Simulation summary

r2SCAN run on monoclinic InAl7P4As4 (Pm), neutral As-on-Al antisite (site 7 of 7), 32-atom cell, chemical potentials of the pure elements finished: formation enthalpy = 2.74 eV
r2SCAN run on Ge3Si2C (Cm) finished: DOS within ~0.4 eV of EF = 0.067 states/eV per atom
HSE06 run on cubic Sr2PdAg(1 1 0) slab (Fm-3m), film thickness 5.3 Å (remark: doubtful: it includes the strain energy of another functional's geometry) finished: surface energy γ = 0.44 J m-2
HSE06 run on trigonal Na3InCl6 (P-31c), (0001) surface, 12.4 Å film finished: average nearest-neighbor distance = 2.608 Å, film thickness (nucleus to nucleus) = 9.368 Å, separation of the closest pair of atoms = 2.457 Å